Calculated properties

formula  system  theory  remark  result
p(2×1)-O/Mo(110) (0.5 ML, threefold hollow)  surface Mo atom (bonded to O, H and 10 Mo; 1.2 Å below the adsorbate-free surface's top heavy atom; one of 2 alike) beside reacted SiH2(NEt2)2 (split into C8H21N2Si (on O) and H (on Mo)), θ = 0.55 nm⁻²  PBEsol ΔSCF on r2SCAN+rVV10 geometries  its lab check passed, but had no case like this; other products may be lower  Mo 3d5/2 binding energy (referenced to the Fermi level, calibrated to one measured line) 227.97 eV; ΔE$_B$(Mo 3d5/2) relative to the substrate line 0.08 eV
AlN(10-10), with one OH on each top Al and one H on each top N  Mo atom (bonded to 2 O and 2 Cl, and to 2 O of the surface) of intact adsorbed MoO2Cl2, coverage 1.08 per nm²  PBEsol ΔSCF on r2SCAN+rVV10 geometries  its lab check passed, but had no case like this; the surface is metastable, as it has a lower form; its calibration, in a metal, may not carry over; less sure, as electrons probably drifted into a level that the hole pulls down; functionals disagree widely; less sure for a transition metal in a compound  BE(Mo 3d5/2) relative to E$_{vac}$ of the surface prior to adsorption (single-line experimental calibration) 236.81 eV